- In2RhPt in P4/mmm, no. 123: LDA density of states within about 0.2 eV of the Fermi level 0.444 states/eV per atom
- NbN in R3m, no. 160: r2SCAN-L density of states within about 0.2 eV of the Fermi level 0.442 states/eV per atom, mean Fermi velocity 3.260 10⁵ m/s
- AuVTi2 in Ama2, no. 40: BEEF-vdW (remark: doubtful: the average over energy may be far from the value at the Fermi level itself, and can even change the other way) density of states within about 0.2 eV of the Fermi level 0.898 states/eV per atom
- L12 FeNi3 in Pm-3m, no. 221, -1% [110] uniaxial strain: LDA density of states within about 0.2 eV of the Fermi level 0.845 states/eV per atom, mean Fermi velocity 2.600 10⁵ m/s, spin polarisation near the Fermi level -62.56 %, largest spin moment on one atom 2.708 μB, energy relative to the unstrained cell 1.086 meV/atom, uniaxial stress, positive in tension -3.345 GPa [lab value: unstrained FeNi3 (Cu3Au type, Pm-3m): ordered moment 2.99 μB (for Fe, ordered state)]
- AlMoB MAB phase: optPBE-vdW density of states within about 0.2 eV of the Fermi level 0.237 states/eV per atom
- NiV2 in Fmmm, no. 69: r2SCAN-L density of states within about 0.2 eV of the Fermi level 1.042 states/eV per atom, mean Fermi velocity 3.206 10⁵ m/s
- Ba2ZnCu in P4/mmm: PBEsol density of states within about 0.2 eV of the Fermi level 1.089 states/eV per atom, shear modulus (Hill average) 14.80 GPa, Young's modulus (Hill average) 37.25 GPa, elastic constant C11 45.05 GPa, elastic constant C12 15.50 GPa, elastic constant C13 16.88 GPa
- TaSn2Se4Te2 in C2/m, no. 12, (001)-plane biaxial strain: -0.5%: rVV10 density of states within about 0.2 eV of the Fermi level 0.503 states/eV per atom, energy relative to the unstrained cell 0.217 meV/atom, mean in-plane stress, positive in tension -0.259 GPa
- Al2Rh3Ba in P6/mmm, no. 191: HISS (remark: doubtful: differences from other cells or methods may come from unequal k-meshes, smearings or other settings) density of states within about 0.2 eV of the Fermi level 0.278 states/eV per atom
- Sc4As3Se in Pm-3m, no. 221: HSE06 density of states within about 0.2 eV of the Fermi level 0.181 states/eV per atom
- SnZn2AuBa in I4mm, no. 107: r2SCAN density of states within about 0.2 eV of the Fermi level 0.369 states/eV per atom
- Cd4Cu in I4/mmm: HSE12 density of states within about 0.2 eV of the Fermi level 0.256 states/eV per atom
- CuTaHf in P4/nmm, no. 129: r2SCAN density of states within about 0.2 eV of the Fermi level 0.779 states/eV per atom, shear modulus (Hill average) 59.88 GPa, Young's modulus (Hill average) 158.8 GPa, elastic constant C11 206.2 GPa, elastic constant C12 116.0 GPa, elastic constant C13 126.2 GPa
- PtIrNiV in Pmmm, no. 47: HISS density of states within about 0.2 eV of the Fermi level 0.249 states/eV per atom, spin polarisation near the Fermi level 5.19 %, largest spin moment on one atom 1.381 μB
- infinite-layer CuBaO2: PBEsol density of states within about 0.2 eV of the Fermi level 0.209 states/eV per atom, mean Fermi velocity 5.989 10⁵ m/s
- L12 Co3Ti in Pm-3m, no. 221, (111) biaxial strain, ε∥ = -3.6%, ε⊥ = 0: r2SCAN (remark: doubtful) density of states within about 0.2 eV of the Fermi level 0.787 states/eV per atom, mean Fermi velocity 2.985 10⁵ m/s, spin polarisation near the Fermi level -91.01 %, largest spin moment on one atom 1.219 μB, energy relative to the unstrained cell 52.26 meV/atom, mean in-plane stress, positive in tension -22.21 GPa
- Ag2GeTe3 in Imm2, no. 44, keeping the Ag2SiTe3 lattice: r2SCAN density of states within about 0.2 eV of the Fermi level 0.167 states/eV per atom
- AlMo in P63/mmc, no. 194: PBEsol density of states within about 0.2 eV of the Fermi level 0.655 states/eV per atom, mean Fermi velocity 5.877 10⁵ m/s, Drude plasma energy (mean over directions) 6.550 eV, Drude plasma energy (in the basal plane) 6.431 eV, Drude plasma energy (along c) 6.781 eV, resistivity times mean free path, ρλ (mean over directions) 7.209 10⁻¹⁶ Ω m²
- AuCaAs in P-6m2, no. 187: optPBE-vdW density of states within about 0.2 eV of the Fermi level 0.267 states/eV per atom, mean Fermi velocity 3.982 10⁵ m/s, shear modulus (Hill average) 22.34 GPa, Young's modulus (Hill average) 59.65 GPa, elastic constant C11 127.6 GPa, elastic constant C12 83.79 GPa
- TaTi2Mo3 in P4/mmm: HSE06 density of states within about 0.2 eV of the Fermi level 1.164 states/eV per atom
- Gd3ScC in Pm-3m, on the lattice of Gd3ScO: TM density of states within about 0.2 eV of the Fermi level 1.293 states/eV per atom, spin polarisation near the Fermi level 11.44 %, largest spin moment on one atom 6.925 μB
- PtCoSe4 in P2/m, no. 10, -3% [010] uniaxial strain: HSE06 density of states within about 0.2 eV of the Fermi level 0.254 states/eV per atom
- ordered SnSSe0.5Te0.5 in P3m1, no. 156, keeping the Zr2S2SeTe lattice: rVV10 density of states within about 0.2 eV of the Fermi level 0.351 states/eV per atom
- CrWNb4 in P4/mmm, no. 123: r2SCAN density of states within about 0.2 eV of the Fermi level 1.050 states/eV per atom
- PbSi3C3Sn in Pm, no. 6, (001)-plane biaxial strain: +1%: PBEsol density of states within about 0.2 eV of the Fermi level 0.282 states/eV per atom, energy relative to the unstrained cell 2.102 meV/atom, mean in-plane stress, positive in tension 2.079 GPa
- CuO in P42/mmc, no. 131, keeping the PdO lattice: r2SCAN density of states within about 0.2 eV of the Fermi level 0.581 states/eV per atom, mean Fermi velocity 2.835 10⁵ m/s
- AlSnMn in P42/mmc, no. 131: HSE12s density of states within about 0.2 eV of the Fermi level 0.369 states/eV per atom, spin polarisation near the Fermi level 0.78 %, largest spin moment on one atom 4.289 μB
- L12 Ru3Nb in Pm-3m, no. 221: SCAN density of states within about 0.2 eV of the Fermi level 0.998 states/eV per atom, mean Fermi velocity 5.248 10⁵ m/s
- ordered Zr0.5Ti0.5Te2 in P2/m, no. 10, shear strain of +1.8% between the [010] and [100] directions: rev-vdW-DF2 (remark: doubtful) density of states within about 0.2 eV of the Fermi level 0.370 states/eV per atom
- Sc3SeS in P2/m, no. 10, keeping the In3SeS lattice: r2SCAN density of states within about 0.2 eV of the Fermi level 0.804 states/eV per atom
- Cd3N2 in R-3c: TASK density of states within about 0.2 eV of the Fermi level 0.099 states/eV per atom
- InVZr2 in P4/mmm, no. 123, keeping the Zr2TaIn lattice: PBEsol density of states within about 0.2 eV of the Fermi level 1.114 states/eV per atom, mean Fermi velocity 2.303 10⁵ m/s, spin polarisation near the Fermi level -35.33 %, largest spin moment on one atom 0.969 μB, Drude plasma energy (mean over directions) 3.038 eV, Drude plasma energy (in the basal plane) 3.338 eV